Calculated properties

According to AM05, Hf_Ag (site 1 of 2) in 4H-silver (No. 194) (on 1 of 36 sublattice sites) has an electronic density of states near the Fermi level (within about 0.4 eV) of 0.321 states/eV per atom. At the SCAN+rVV10 level, V_O⁰ (3-fold site) in Zr3PbO8 (No. 121) (24-site supercell, all Δμ = 0 relative to the elemental phases) (remark: doubtful: it includes the strain energy of another functional's geometry) shows a formation enthalpy of 2.51 eV. At the GAM level, a (001) film of HfSnO4 (about 10 Å thick (on the ordered crystal's own axes), with Se for the outermost O) shows a conduction band minimum below the vacuum level of 5.91 eV. At the HSE level, Pb_In (site 3 of 3) in In3GaP2As2 (No. 115) (on 1 of 12 sublattice sites) (remark: doubtful) shows a cell spin magnetic moment of 0.000 μ_B and a maximum atom-resolved spin moment of 0.000 μ_B. According to r²SCAN, YScPt4Al2 (P-6m2) has an electronic density of states near the Fermi level (within about 0.4 eV) of 0.477 states/eV per atom. According to GGA-PBEsol, P_Se (site 2 of 3) in Cd5HgSSe5 (No. 146) (on 1 of 20 sublattice sites) has a calculated largest energy gap near the Fermi level of 0.341 eV and a calculated HOMO-LUMO gap of 0.000 eV. According to optB88-vdW, Mg3Pt3Al2 (No. 193) has an electronic density of states near the Fermi level (within about 0.4 eV) of 0.360 states/eV per atom. According to HSE, ZnCdHg4Se2Te4 (No. 5) has an average bond length from Cd to its 4 closest atoms of 2.865 angstrom and an average bond length from Zn to its 4 closest atoms of 2.698 angstrom. According to GGA-PBEsol, O_i⁰ in Y3PO3 (No. 2) (supercell of 28 atoms) has a calculated largest energy gap near the Fermi level of 1.325 eV and a calculated HOMO-LUMO gap of 1.325 eV. At the GGA-PBEsol level, CrIr (No. 123) shows an average volume per atom of 12.7 Å³/atom. At the HISS level, the InGa3BP5(11-20) surface (No. 160) (t_film = 3.8 Å) shows a calculated band gap of 2.50 eV. According to r²SCAN, Sn_Mn (site 1 of 2) in CoMn2TiO6 (No. 146) (on 1 of 8 sublattice sites) (remark: doubtful: two programs disagree under PBEsol) has a substitution energy of 1.35 eV.